## cubic CoSi$_{2}$ (Fm-3m, no. 225), random distribution of silicon vacancies, 4% of Si sites, equivalent to 2.9 per 100 total lattice sites
DFT (PBEsol) results
r.m.s. atomic displacement √⟨u²⟩ relative to the lattice sites: 0.09 Å
largest principal strain against the perfect crystal at equal volume (in any cell, uncertain by up to 2 points): 0.4 %

## orthorhombic NiSi (Pnma, no. 62), randomly distributed substitutional B on Si sites, 12% of Si sites, equivalent to 6.2 per 100 total lattice sites
DFT (PBEsol) results
remark: a cell changed shape, which a film might not allow
r.m.s. atomic displacement √⟨u²⟩ relative to the lattice sites: 0.14 Å
largest principal strain against the perfect crystal at equal volume (in any cell, uncertain by up to 2 points): 4.2 %